Simulation summary

r2SCAN+D3(BJ)-ATM predicts that LaSe2 (space group Immm) has a static permittivity of 15.
r2SCAN gives Ba3In2O6 (space group I4/mmm) (+2% biaxial strain in the (110) plane, other dimensions held) a static permittivity of 28.
PBEsol predicts that LiSc2NbO6 (space group R3) has a static permittivity of 21.
PBEsol gives K2NaLiZn2S4 (space group C222) a static permittivity of 13.
PBEsol gives c-ZrO2 a static permittivity of 40. When ZrO2 (Fm-3m) is measured, the static permittivity is 29.3 (cubic).
PBEsol predicts that Al4PAs2Sb (space group Pmm2) (remark: doubtful) has a static permittivity of 12.
r2SCAN gives KRb3Cl4F4 (space group Amm2) a static permittivity of 8.
r2SCAN+D3(BJ)-ATM gives SrInAlSe4 (space group P4/nbm) a static permittivity of 9.
PBEsol gives CaGe4O9 (space group C2) (+1% biaxial strain in the (010) plane) a static permittivity of 15.
PBEsol gives BaSrSn2N4 (space group I-4) (+1% uniaxial strain along [110], other dimensions held) (remark: doubtful) a static permittivity of 18.
r2SCAN gives Ba3Sc4O9 (space group R-3) a static permittivity of 26.
PBEsol predicts that CsLiZnO2 (space group I-4m2) has a static permittivity of 15.
PBEsol gives Rb2NaAsF6 (space group Fm-3m) a static permittivity of 10.
PBEsol gives CsRbThSrS4 (space group P2/m) a static permittivity of 11.
PBEsol gives Rb2Na2SeTe (space group P4mm) a static permittivity of 9.
PBEsol gives RbHBrI (space group Pm) a static permittivity of 6.
PBEsol gives MgGeAsP (space group I212121) (remark: doubtful) a static permittivity of 13.
PBEsol gives Li3AsSe3S (space group Cm) a static permittivity of 9.
PBEsol predicts that ZnHfO3 (space group R3c) has a static permittivity of 30.
PBEsol predicts that Mg3Zn3S2Se2Te2 (space group P1) has a static permittivity of 9.
r2SCAN+D3(BJ) predicts that RbYLuF7 (space group Amm2) has a static permittivity of 8.
r2SCAN predicts that MgGeP2O8 (space group C2/m) (-1% uniaxial strain along [001]) has a static permittivity of 8.
r2SCAN predicts that Mg6SSe2Te3 (space group Pm) ((100) in-plane biaxial strain of +2.4%) has a static permittivity of 7.
r2SCAN predicts that AgAlO2 (space group P63/mmc) (+3% uniaxial strain along [0001], other dimensions held) has a static permittivity of 10.
LDA+U predicts that Co4P4Se3S (space group R3) has a static permittivity of 24.
PBEsol gives OsPSb (space group Pmn21) (remark: doubtful) a static permittivity of 34.
PBEsol gives Rb2OsO2F4 (space group C2/m) (+2.25% shear strain between [010] and [100]) (remark: doubtful) a static permittivity of 9.
PBEsol predicts that Mg6Se2TeS3 (space group P1) has a static permittivity of 7.
PBEsol gives HgGaAlS3Se (space group P1) a static permittivity of 11.
r2SCAN predicts that zincblende AlAs (space group F-43m) ((111) in-plane biaxial strain of -2%) has a static permittivity of 10. Measurements on unstrained AlAs (zincblende, F-43m) find a static permittivity of 10.1 (300 K).
r2SCAN predicts that Ba4TeSe3 (space group R-3m) has a static permittivity of 12.
r2SCAN gives CsIrS2 (space group R-3m) a static permittivity of 11.